First-principles data

According to r²SCAN on r²SCAN+rVV10 geometries, the reaction Si-N + HCl → Si-Cl + H-N of one molecule with one Si-N bond in Si-rich a-SiN:H with 13 at.% H (Si52N56H16 model) (at one 1.76 Å bond picked for a low transition state, with the attacked Si bonded to 3 N and 1 Si, and the leaving N to 3 Si at angles of 106° and 117° to the bond) (remark: barely checked against measurements; the glass is a bond-switching model; probably about 0.2 eV too low, to judge by coupled cluster on molecules; the highest of 2 saddles; the attacked bond doesn't fully break) has a TS energy (relative to the isolated molecule and bare glass) of 0.15 eV and an energy barrier relative to the most stable pre-reaction complex at the bond of 0.24 eV.